{"compound": "InAl3N4", "space_group": "No. 8", "method": "r²SCAN", "one-dimensional r.m.s. amplitude of vibration of indium atoms at 0 K [Å]": 0.032, "one-dimensional r.m.s. amplitude of vibration of aluminum atoms at 0 K [Å]": 0.043, "one-dimensional r.m.s. amplitude of vibration of nitrogen atoms at 0 K [Å]": 0.049}
{"compound": "HfTiCl6", "space_group": "No. 163", "method": "r2SCAN+SOC", "orbital magnetic moment of titanium with spins along [120] [μB]": -0.020, "Ti orbital moment for magnetization along [1 0 −0.63] [μB]": -0.024}
{"compound": "MgNiPt6", "space_group": "P4/mmm", "method": "r²SCAN", "EFG asymmetry (Ni)": 0.18}
{"compound": "Eu5Zr3S12", "space_group": "No. 189", "method": "r²SCAN", "principal EFG component Vzz at the Zr site [×10²¹ V/m²]": 3.70, "EFG asymmetry (Zr)": 0.86, "magnitude of the Zr quadrupole coupling constant [MHz]": 15.8, "max. NQR freq. (Zr) [MHz]": 4.27}
{"compound": "Ba2AuIn3Sn4", "space_group": "No. 115", "system": "197Au Mössbauer effect", "method": "r²SCAN", "quadrupole splitting (QS) at the Au site [mm/s]": -0.56, "principal EFG component Vzz at the Au site [×10²¹ V/m²]": -5.28, "EFG asymmetry (Au)": 0.00}
{"compound": "K2HgThI6", "space_group": "R3", "method": "r2SCAN+rVV10", "principal EFG component Vzz at the Hg site [×10²¹ V/m²]": 0.52, "EFG asymmetry (Hg)": 0.00, "magnitude of the Hg quadrupole coupling constant [MHz]": 4.89, "max. NQR freq. (Hg) [MHz]": 2.45}
{"compound": "RbPuGeS3", "space_group": "No. 11", "method": "r2SCAN+rVV10 shifted to the HSE06 gap", "photon energy hν at the 10 per micron onset of direct absorption [eV]": 2.86}
{"compound": "Na2NpTaN4", "space_group": "P2/m", "method": "r²SCAN", "calculated band gap in the presence of spin-orbit coupling [eV]": 0.44}
{"compound": "beta-gallium(III) oxide", "system": "tungsten incorporated on the gallium sublattice, site 4i at 0.34 0 0.19, in the growth that favours it most", "method": "r2SCAN with HSE06 band edges", "defect formation energy of the +3 charge state for EF at the valence band edge [eV]": -6.87, "defect formation energy of the +2 charge state for EF at the valence band edge [eV]": -4.89, "defect formation energy of the 0 charge state for EF at the valence band edge [eV]": 2.26}
{"compound": "K3LiOs2O9", "space_group": "P63/mmc", "method": "r²SCAN", "Curie temperature (Tc) [K]": 172, "spin stiffness D [meV Å²]": 278, "exchange stiffness coefficient [pJ/m]": 1.1}
{"compound": "ScNi4Sb", "space_group": "No. 216", "method": "r²SCAN", "lowest plasmon frequency [eV]": 14.91}
{"compound": "Y4CoCu3", "space_group": "No. 25", "method": "r²SCAN", "mean spins by Hirshfeld partitioning (Co) [μB]": 1.17}
{"compound": "La8RuAg2C", "space_group": "No. 2", "method": "r²SCAN", "principal EFG component Vzz at the C site [×10²¹ V/m²]": 0.36, "EFG asymmetry (C)": 0.03}
{"compound": "CePu2H8", "space_group": "No. 71", "method": "r²SCAN", "Pu 5f orbital occupancy per atom": 5.5, "occupied Pu 5f band centre relative to EF [eV]": -1.23, "H 1s orbital occupancy per atom": 1.0, "occupied H 1s band centre relative to EF [eV]": -4.76}
{"compound": "beta-magnesium molybdate", "system": "niobium incorporated on the molybdenum sublattice, site 4i at 0.27 0 0.91, in the growth that favours it most", "method": "r2SCAN with HSE06 band edges", "ΔHf (EF = E_VBM + Eg/2) [eV]": 1.52}
{"compound": "Sr2Pt2Al", "space_group": "C2/c", "method": "r²SCAN", "principal EFG component Vzz at the Pt site [×10²¹ V/m²]": 29.9, "EFG asymmetry (Pt)": 0.96}